Computed values

Formula  Functional  V/N [Å³ per atom]
cubic Laves phase Al₂U  PET-OMat-S (machine-learned potential)  19.2